Q: What does DFT-r2SCAN give for La4Lu2O9 in P3m1?
A: The electron effective mass is 2.34 m_e.